DFT-r2SCAN gives a vacancy–H defect pair (Vac_Si–H_i) in β-silicon nitride (net spin 0 μB at charge +1 and 1 μB at charge 0, in a metastable form at charge 0) (remark: the same atoms are lower as another defect; the spin is unsure) a ΔQ in the one-dimensional configuration coordinate diagram (+1/0) of 1.60 amu^½ Å and a max. atomic displacement, +1/0 of 0.32 Å.
r2SCAN-D4/SMD//B3LYP-D4 predicts that Si–O bond cleavage in Si(OH)2F-OH by H2O in the aqueous phase (3 further explicit waters, in pure water, associative path) (remark: this method missed its lab check; in ωB97M-V/SMD it lies below a neighboring minimum, so is no barrier from that side) has a Gibbs free energy of TS3 (H transfer) relative to the separated reactants at 25 °C of 30.1 kJ/mol.